Formula  System  Functional  Remark  Result
monoclinic HfO2(-111) hydroxylated to 2.3 bridged and 2.3 terminal OH groups/nm²  C atom (in C9H23HfN3; bonded to 3 H and N; one of 3 alike) of the adsorbed product of the step O-Hf(NEtMe)3* + O → O-Hf(NEtMe)2(NMeCHMe)* + OH (earlier: Hf(NEtMe)4 binds at O-H and loses NEtMe as HNEtMe), surface coverage 0.76 nm⁻²  r2SCAN ΔSCF on r2SCAN+rVV10 geometries  not checked against measurements; the product may have lower forms  core-level C 1s binding-energy shift relative to C bonded to 3 H and N in gaseous Hf(NEtMe)4, a mean over 4 such atoms -0.56 eV; initial-state component of the C 1s core-level shift (CLS) with respect to C bonded to 3 H and N in the free Hf(NEtMe)4 molecule, averaged over the 4 such atoms 0.60 eV; final-state part of the C 1s binding-energy shift vs. the mean of 4 C atoms bonded to 3 H and N in gas-phase Hf(NEtMe)4 -1.16 eV
decomposition of surface-bound SiClF3 to surface-bound SiF3 and Cl on Si-terminated ZrSi2(021) (c < a < b)  -  rev-vdW-DF2  DFT didn't follow the whole path  Si–Cl distance in the transition state, breaking bond 2.52 Å; ν‡ (magnitude of the imaginary frequency, fixed slab) 91 cm-1; net Bader charge of the adsorbate at the transition state -1.02 e; zero-point energy correction to the forward activation energy -0.04 eV
amorphous InGaZnO4  O atom (neighbours Zn at 1.91 Å (which has 4 O), Ga at 1.93 Å (5 O), In at 2.06 Å (5 O); 3.18 Å from the defect) at an O vacancy with one H 2.3 Å away (charge -1; as H on metal; the missing O was bonded to 3 In and 1 Ga; the metals nearest to the vacant site are In at 1.9 Å, In at 1.9 Å, Ga at 2.1 Å, In at 2.6 Å and Ga at 3.6 Å)  DFT-r2SCAN  not checked against measurements; a learned potential made the glass; it may ionize in a larger cell; metals trap two of the electrons, and in HSE06 such forms are almost never as stable as charge +1; without the cell's charged background, about 0.2 eV higher per unit of positive charge; with the core hole its sign may differ  initial-state O 1s core-level binding energy shift relative to the O average in the defect-free film -0.46 eV; initial-state O 1s core-level shift (CLS) from the same atom's binding energy in the pristine structure 0.28 eV
rearranged form of amorphous Al2O3 with F, then modified (O replaced by 2 F: 5.4 per nm²)  recoil ejection of AlF from the surface, kick along the outward normal to the group AlF as a whole with ligands that it shared with its neighbours, which has 1 Al-O, 3 Al-F and 1 F-Al bonds to the surface and whose Al lies 2.14 Å below the highest atom, 1.11 nm² cell at 0 K, one trajectory after a recoil of 13.33 eV, the departing fragment being the kicked atoms with any ligands that hung on them, less any that have broken away  r2SCAN molecular dynamics  a learned potential made the glass  drag-back force on the escaping fragment at 7.3 fs 5.74 eV/Å; drag-back force on the escaping fragment at 14.97 fs 4.94 eV/Å; drag-back force on the escaping fragment at 24.33 fs 4.98 eV/Å; drag-back force on the escaping fragment at 35.51 fs 4.88 eV/Å; drag-back force on the escaping fragment at 50.03 fs 1.53 eV/Å; drag-back force on the escaping fragment at 70.38 fs 1.13 eV/Å